Task: estimate the r2SCAN meta-GGA result for monoclinic calcium peroxide (CaO2) [C2/c].
Answer: energy relative to the Immm structure -20.63 meV/atom

Task: estimate the HSE06 hybrid DFT result for orthorhombic LaO2 [Amm2] (remark: doubtful: it includes the strain energy of another functional's geometry).
Answer: energy relative to the Immm structure -2.15 meV/atom

Q: What does RPA@r²SCAN give for GaO [P63mc]?
A: The energy relative to the Immm structure is 662.5 meV/atom.

Task: estimate the rev-vdW-DF2 result for gamma-nitrogen (N).
Answer: energy relative to the Immm structure -3.34 meV/atom

Q: What does LDA (VWN) give for orthorhombic Ti3Ru [Cmcm] (remark: doubtful: it includes the strain energy of another functional's geometry)?
A: The energy relative to the Immm structure is 36.99 meV/atom.